We ran DFT (r2SCAN) on tetragonal PuRu2Si2 (I4/mmm) and found that its mass per unit volume is 9.89 g/cm3, its formation energy ΔE_cp relative to the most competing phases is -139 meV atom⁻¹, its cohesive energy is 5.87 eV per atom and its N(E_F) is 0.45 per eV per atom. We ran DFT (r2SCAN) on LuYAl2O6 (P21/m) and found that its mass per unit volume is 6.84 g/cm3, its formation energy ΔE_cp relative to the most competing phases is 10 meV atom⁻¹ and its cohesive energy is 6.89 eV per atom. When hexagonal Be12Te3Ti4Zr5 (P-62m) is calculated with DFT (r2SCAN), the mass per unit volume is 5.17 g/cm3, the formation energy ΔE_cp relative to the most competing phases is 69 meV atom⁻¹, the cohesive energy is 4.53 eV per atom and the N(E_F) is 0.46 per eV per atom. When orthorhombic Ag2Cs2MnTe4 (C222) is calculated with DFT (r2SCAN), the mass per unit volume is 5.40 g/cm3, the formation energy ΔE_cp relative to the most competing phases is 67 meV atom⁻¹, the cohesive energy is 2.81 eV per atom and the N(E_F) is 0.47 per eV per atom. We ran DFT (r2SCAN) on zircon-type scandium orthoarsenate and found that its mass per unit volume is 4.41 g/cm3 and its formation energy ΔE_cp relative to the most competing phases is -155 meV atom⁻¹. We ran r²SCAN+U on cubic BaF6Mo (Fm-3m) and found that its mass per unit volume is 3.04 g/cm3 and its formation energy ΔE_cp relative to the most competing phases is 59 meV atom⁻¹. In experiments on Zn(OH)2 (P212121), the density is 3.03 g/cm³. We ran r²SCAN+rVV10 on monoclinic zinc dihydroxide (Cm) and found that its mass per unit volume is 3.73 g/cm3, its formation energy ΔE_cp relative to the most competing phases is 69 meV atom⁻¹ and its cohesive energy is 3.65 eV per atom. Measurements on CaSO4·2H2O (C2/c) find a density of 2.3 g/cm³ (alabaster, massive). We ran r²SCAN+D3 on CaSO4·2H2O gypsum and found that its mass per unit volume is 2.38 g/cm3 and its formation energy ΔE_cp relative to the most competing phases is 2 meV atom⁻¹. When Cr2Te3 (P-31c) is measured, the density is 7 g/cm³. When cubic dichromium tritelluride (Ia-3) is calculated with DFT (r2SCAN), the mass per unit volume is 6.12 g/cm3, the formation energy ΔE_cp relative to the most competing phases is 81 meV atom⁻¹, the cohesive energy is 3.13 eV per atom and the N(E_F) is 0.21 per eV per atom. We ran r²SCAN+rVV10 on orthorhombic BaNiO5Tb2 (Immm) and found that its mass per unit volume is 8.07 g/cm3 and its formation energy ΔE_cp relative to the most competing phases is -3 meV atom⁻¹. We ran r²SCAN+rVV10 on NaV2HSe2 (C2/m) and found that its mass per unit volume is 4.46 g/cm3, its formation energy ΔE_cp relative to the most competing phases is 22 meV atom⁻¹ and its cohesive energy is 4.02 eV per atom. We ran DFT (r2SCAN) on triclinic Cs9Ni8O17 (P-1) and found that its mass per unit volume is 4.23 g/cm3, its formation energy ΔE_cp relative to the most competing phases is 30 meV atom⁻¹ and its cohesive energy is 3.98 eV per atom.